monoclinic HfO2 [P21/c], Nb-Al pair (Nb_Hf–Al_Hf), charge +1, spin 1/2, about C1 symmetry, nucleus: Hf with 7 O at 2.03 to 2.28 Å, 2.28 Å from the atom with the most spin; r²SCAN on HSE06 geometries (remark: a lower, rearranged state exists); net spin on the atom (in its Voronoi cell): -0.012 electrons
4H-SiC [P63mc], Cd atom occupying a Si lattice site (Cd_Si), 4H polytype, charge +1, spin 3/2, on the hexagonal site of Si, about C3v symmetry, nucleus: Si with 4 C at 1.86 to 1.88 Å, 1.86 Å from the atom with the most spin, mean of 3 alike, the lower in isotropic coupling's size of 2 such; r²SCAN on HSE06 geometries; net spin on the atom (in its Voronoi cell): 0.004 electrons
HfZrO4 [Pc], Mg-F pair (Mg_Hf–F_O), polar orthorhombic phase, Hf and Zr in alternate (001) planes, charge 0, spin 1/2, on the O site with 1 Hf and 2 Zr at a mean 2.11 Å, about C1 symmetry, nucleus: F with 2 Zr at 2.11 to 2.25 Å and 1 Mg at 2.28 Å, part of the defect, 3.03 Å from the atom with the most spin; r²SCAN on HSE06 geometries (remark: this charge is never the stable one); net spin on the atom (in its Voronoi cell): 0.001 electrons
Si, Cr-Au pair (Cr_i–Au_Si), charge -1, spin 2, about Cs symmetry, nucleus: Si with 4 Si at 2.31 to 2.36 Å, 4.8 Å from the atom with the most spin, mean of 2 alike; PBEsol on HSE06 geometries (remark: not a gapped ground state in this method; sensitive to the k-mesh); net spin on the atom (in its Voronoi cell): 0.032 electrons
beta-Ga2O3 [C2/m], Li on Ga's site next to Sn on Ga's site, charge +1, spin 1, on the Ga site with 4 O at a mean 1.84 Å and the Ga site with 6 O at a mean 2.00 Å, about Cs symmetry, nucleus: Ga with 4 O at 1.81 to 1.89 Å, 1.89 Å from the atom with the most spin, mean of 2 alike; DD-PBE0 on HSE06 geometries; net spin on the atom (in its Voronoi cell): -0.006 electrons
zinc-blende SiGe, interstitial Mn (Mn_i), an ordered alloy, charge 0, spin 3/2, about C3v symmetry, nucleus: Si with 4 Ge at 2.40 Å, 9.91 Å from the atom with the most spin, mean of 3 alike; DD-PBE0 on HSE06 geometries (remark: the ground state is unsure); net spin on the atom (in its Voronoi cell): -0.001 electrons
GaP, Sn atom occupying a P lattice site (Sn_P), charge 0, spin 1/2, about C1 symmetry, nucleus: P with 4 Ga at 2.33 to 2.37 Å, 3.97 Å from the atom with the most spin; DD-PBE0 on HSE06 geometries; net spin on the atom (in its Voronoi cell): 0.033 electrons
Si2N2O [Cmc21], Co atom occupying a Si lattice site (Co_Si), charge 0, spin 5/2, about C1 symmetry, nucleus: Si with 1 O at 1.60 Å and 3 N at 1.72 to 1.73 Å, 3.21 Å from the atom with the most spin; DD-PBE0 on HSE06 geometries; net spin on the atom (in its Voronoi cell): 0.012 electrons
alpha-quartz SiO2, S-Mg pair (S_O–Mg_Si), charge +1, spin 1/2, about C1 symmetry, nucleus: Si with 3 O at 1.59 to 1.61 Å and 1 S at 2.32 Å, 2.32 Å from the atom with the most spin; HSE (remark: this charge is never the stable one); net spin on the atom (in its Voronoi cell): 0.006 electrons; net s spin on the atom (in its PAW sphere): -0.002 electrons; net p spin on the atom (in its PAW sphere): -0.003 electrons; net d spin on the atom (in its PAW sphere): 0.001 electrons
GaAs, vacancy-Sn pair (V_Ga–Sn_Ga), charge 0, spin 1, about Cs symmetry, nucleus: As with 3 Ga at 2.44 to 2.46 Å, with the most spin; PBEsol on HSE06 geometries (remark: probably depends on the cell's size); net spin on the atom (in its Voronoi cell): 0.258 electrons
anatase TiO2 [I41/amd], Mn on Ti's site, charge +1, spin 2, about Cs symmetry, nucleus: Mn with 6 O at 1.84 to 1.94 Å, part of the defect and with the most spin; DD-PBE0 on HSE06 geometries (remark: a lower, rearranged state exists; a state with opposed spins is lower; the ground state is unsure); net spin on the atom (in its Voronoi cell): 2.765 electrons
cubic diamond (C), substitutional Hg atom (Hg_C), charge 0, spin 1, about C2v symmetry, nucleus: C with 4 C at 1.53 to 1.58 Å, 3.8 Å from the atom with the most spin, mean of 2 alike; r²SCAN on HSE06 geometries; net spin on the atom (in its Voronoi cell): 0.011 electrons
hexagonal La2O3, Y-Y pair (Y_La–Y_La), charge -1, spin 1/2, about C1 symmetry, nucleus: La with 7 O at 2.31 to 2.77 Å, 6.65 Å from the atom with the most spin; r²SCAN on HSE06 geometries (remark: the defect's images may have set the spin's place); net spin on the atom (in its Voronoi cell): 0.007 electrons
rutile SnO2, Zn-F pair (Zn_Sn–F_O), charge 0, spin 1/2, about Cs symmetry, nucleus: Sn with 6 O at 2.06 to 2.07 Å, 4.81 Å from the atom with the most spin, mean of 2 alike; PBEsol on HSE06 geometries; net spin on the atom (in its Voronoi cell): 0.000 electrons
HfSiO4 [I41/amd], Sc atom occupying a Hf lattice site (Sc_Hf), charge 0, spin 1/2, about C1 symmetry, nucleus: Sc with 8 O at 2.08 to 2.71 Å, part of the defect, 2.71 Å from the atom with the most spin; PBEsol on HSE06 geometries (remark: a lower, rearranged state exists); net spin on the atom (in its Voronoi cell): -0.001 electrons
ZrSiO4 [I41/amd], F on O's site next to P on Si's site, charge -1, spin 1/2, about C1 symmetry, nucleus: Zr with 1 F at 2.10 Å and 7 O at 2.17 to 2.33 Å, 3.47 Å from the atom with the most spin; PBEsol on HSE06 geometries (remark: this charge is never the stable one); net spin on the atom (in its Voronoi cell): 0.240 electrons
cubic Y2O3 [Ia-3], Ti on Y's site, charge +2, spin 1/2, on the Y site with 6 O at a mean 2.28 Å, about C1 symmetry, nucleus: Ti with 5 O at 1.85 to 2.13 Å, part of the defect, 2.93 Å from the atom with the most spin; HSE; net spin on the atom (in its Voronoi cell): -0.016 electrons; net s spin on the atom (in its PAW sphere): -0.001 electrons; net p spin on the atom (in its PAW sphere): -0.002 electrons; net d spin on the atom (in its PAW sphere): -0.014 electrons
alpha-Al2O3, Y-Cl pair (Y_Al–Cl_O), charge +2, spin 1/2, about C1 symmetry, nucleus: Y with 9 O at 2.07 to 3.01 Å and 1 Cl at 2.55 Å, part of the defect, 4.1 Å from the atom with the most spin; DD-PBE0 on HSE06 geometries; net spin on the atom (in its Voronoi cell): 0.008 electrons
zinc-blende InP [F-43m], P on In's site next to Si on In's site, charge +2, spin 1/2, about Cs symmetry, nucleus: In with 4 P at 2.55 to 2.62 Å, 6.15 Å from the atom with the most spin; DD-PBE0 on HSE06 geometries; net spin on the atom (in its Voronoi cell): 0.018 electrons
Ge, substitutional Co atom (Co_Ge), at the measured lattice, charge -2, spin 3/2, about Td symmetry, nucleus: Co with 4 Ge at 2.35 to 2.36 Å, part of the defect and with the most spin; r²SCAN on HSE06 geometries; net spin on the atom (in its Voronoi cell): 2.128 electrons